Simulation summary

clean 2×1-reconstructed Si(001) surface, band of the C-Si stretch of SiH bonded to C and two Cl (mixed with the skeletal bend at C bonded to four Si; one mode per cell) at the reacting site after the step SiH2Cl2(g) → SiHCl2* + H* (at the two atoms of one dimer (bare Si and bare C)), cell area 2.4 nm²; rev-vdW-DF2 (remark: the product may have lower forms); mean length of the stretching bonds 1.861 Å
PtAl (P213), free-standing 0.56 nm thick (111) film, 8 atomic layers, unlike faces with the top one Pt-terminated and cut 0.87 Å above the next Al layer; r²SCAN; relaxed interlayer spacing (layers 1 and 2 from the top) 0.586 Å; relaxed interlayer spacing (layers 2 and 3 from the top) 0.834 Å; relaxed interlayer spacing (layers 3 and 4 from the top) 0.958 Å
the reaction NH3* → NH2* + H* on Mo(110) precovered with 10.7 O per nm², 1.12 nm² cell; RPBE//rev-vdW-DF2 (remark: the layer rearranges into a lower form than its reference; the layer has a lower arrangement that the search missed; the barrier may be too high, as the path starts above the reactants' lowest state); reverse activation barrier from the separately adsorbed products 1.44 eV
clean NiSi(010) (Pnma setting, b the shortest axis), surface Si atom (bonded to 4 Ni and Si, and to Ti of the adsorbate; 0.2 Å above the adsorbate-free surface's top heavy atom) beside intact adsorbed TiCl4, coverage = 0.89/nm2; r2SCAN on r2SCAN+rVV10 geometries (remark: the thin slab distorts; the surface is metastable, as it has a lower form; may be in another magnetic state; at best metastable, as a reacted form is lower); Bader charge of Si (ground state) 0.01 e; Bader charge of Si (with the core hole, counting its charge) -0.68 e
the reaction SiCH3* + H* → CH4* + Si* on Ni(111); harmonic transition-state theory on RPBE//rev-vdW-DF2; log10 of the forward rate constant in s⁻¹ (200 °C, per site at unit coverages) -10.3; log10 of the forward rate constant in s⁻¹ (300 °C, per site at unit coverages) -6.2; log10 of the forward rate constant in s⁻¹ (400 °C, per site at unit coverages) -3.3; log10 of the backward rate constant in s⁻¹ (300 °C, per site at unit coverages) -2.7
the reaction CCH2CHC* → CCHCHC* + H* on Ru(0001); r2SCAN+rVV10//rev-vdW-DF2 (remark: not checked against measurements); reaction energy (each species adsorbed separately) -0.47 eV
gas-phase reaction Ga(OtBu) → Ga + OtBu; a collision-limit estimate on r2SCAN-D4//PBE0-D3(BJ) (remark: not checked against measurements); log10 of an upper bound on the high-pressure rate constant in s⁻¹ (200 °C) -27.2; log10 of an upper bound on the high-pressure rate constant in s⁻¹ (300 °C) -19.6; log10 of an upper bound on the high-pressure rate constant in s⁻¹ (400 °C) -14.2
gas-phase reaction Ti(OEt)4 + H2 → TiH(OEt)3 + EtOH; CCSD(T)//PBE0-D3(BJ) (remark: not checked against measurements); reaction enthalpy at 298 K 142.3 kJ/mol